[r²SCAN molecular dynamics] bromine-modified reconstructed m-HfO2(001), with O replaced by 2 Br (2.8 per 100 Å²), recoil ejection of Br from the surface, single recoil event of 5.589 eV, outermost Br knocked outward at 0° to the surface normal, 1 Br-Hf bond to the substrate, 1.06 nm² supercell at 0 K (remark: the fragment may still share charge with the slab where its flight was stopped): kinetic energy of Br along the surface normal at t = 15.37 fs = 4.70 eV, kinetic energy of Br along the surface normal at t = 32.37 fs = 3.52 eV, kinetic energy of Br along the surface normal at t = 50.37 fs = 2.63 eV, kinetic energy of Br along the surface normal at t = 71.37 fs = 1.93 eV, kinetic energy of Br along the surface normal at t = 95.37 fs = 1.41 eV, kinetic energy of Br along the surface normal at t = 122.37 fs = 1.12 eV
[r²SCAN molecular dynamics] clean amorphous InGaZnO4 after addition of HBr at 1.7 nm⁻², recoil ejection of Br from the surface, single recoil event of 4.917 eV, Br knocked outward at 0° to the surface normal, starting 0.52 Å below the highest atom, 1 Br-Ga bond to the substrate, 1.16 nm² supercell at 0 K (remark: a learned potential made the glass): kinetic energy of Br along the surface normal at t = 16.3 fs = 4.14 eV, kinetic energy of Br along the surface normal at t = 32.8 fs = 3.12 eV, kinetic energy of Br along the surface normal at t = 52.3 fs = 2.22 eV, kinetic energy of Br along the surface normal at t = 76.3 fs = 1.49 eV, kinetic energy of Br along the surface normal at t = 104.8 fs = 1.03 eV, kinetic energy of Br along the surface normal at t = 139.3 fs = 0.77 eV